Calculated properties

With hybrid DFT (HSE06), we obtain for a neutral Te interstitial in HgZn3Te4 (Pmm2) (32-atom cell) a computed max. energy gap near E<sub>F</sub> of 1.296 eV and a computed HOMO-LUMO energy gap ΔE<sub>HL</sub> of 1.296 eV.

With DFT-LDA, we obtain for ScBi<sub>2</sub>SbSe<sub>6</sub> (Cm) (remark: doubtful: it includes the strain energy of another functional's geometry) an E<sub>form</sub> of -0.64 eV atom⁻¹.

Calculations on a P atom occupying a Se lattice site (3-fold site) in Sb<sub>3</sub>Se<sub>4</sub> (R-3m) (substitution level 1/16) with r²SCAN+D3(BJ) (remark: doubtful) yield a ΔE<sub>sub</sub> of 0.24 eV.

Calculations on VTi<sub>3</sub>C<sub>3</sub>N(11-20) (R3m) (7.5 Å thick film) with DFT-LDA yield a computed bandgap of 0.00 eV.

Calculations on a Si atom occupying an In lattice site (14-fold site) in Ca<sub>4</sub>MgIn<sub>3</sub> (R-3m) (substitution level 1/12) with DFT (PBEsol) yield an average DOS within approximately ±0.4 eV of the Fermi level of 0.478 states/eV per atom.

With DFT (r2SCAN), we obtain for a neutral Ce vacancy defect in CeO (Fm-3m) (32-site supercell, μ_Ce at the Ce-rich limit) a ΔE<sub>f</sub> of 2.52 eV.

Calculations on a (11-20) film of PtAu3 (about 7 Å thick ({110} on the underlying cubic axes)) with DFT (r2SCAN) yield a work function φ of 5.01 eV.

With DFT (r2SCAN), we obtain for a neutral C-on-Si antisite (3-fold site) in GeSi4C5 (C2) (40-atom cell, from the pure elements) a ΔE<sub>f</sub> of 2.61 eV.

With hybrid DFT (HSE06), we obtain for Ti<sub>2</sub>FePt(110) (P4/mmm) (8.1 Å thick film) an average DOS within approximately ±0.2 eV of the Fermi level of 0.593 states/eV per atom.

With HISS, we obtain for SnGeSTe (Pm) a computed bandgap of 0.98 eV.

Calculations on MgSc<sub>5</sub>Se<sub>6</sub>(010) (C2/m) (5.7 Å thick film) with hybrid DFT (HSE06) yield a work function φ of 2.84 eV.

With HISS, we obtain for the (11-20) surface of MgPb2S3 (P-3m1) (12.0 Å film) (remark: doubtful: the cells may differ in a second way, such as a distortion that only some of them made, so their differences needn't come from the stated change) a CBM depth below vacuum of 3.19 eV.

With mBEEF, we obtain for a Li atom occupying a Hg lattice site in AgHg<sub>2</sub>InTe<sub>4</sub> (I-42m) (substitution level 1/8) (remark: doubtful: it includes the strain energy of another functional's geometry) a ΔE<sub>sub</sub> of -1.05 eV.

With PBEsol+DMFT, we obtain for Zr substituting for Hf in HfCrPt6 (P4/mmm) (1 in 4) a long-time d-shell moment in the paramagnet (maximum over sites) of 3.784 μ_B and a largest instantaneous d-electron local moment of 3.967 μ_B.

Calculations on V<sub>3</sub>Ru<sub>4</sub>Ni(100) (I4/mmm) (8.4 Å thick film) with r²SCAN+rVV10 yield an average DOS within approximately ±0.2 eV of the Fermi level of 1.053 states/eV per atom.

Calculations on Be<sub>2</sub>SnSiP<sub>4</sub> (I-4) with r²SCAN+rVV10 yield a computed max. energy gap near E<sub>F</sub> of 1.179 eV and a computed HOMO-LUMO energy gap ΔE<sub>HL</sub> of 1.179 eV.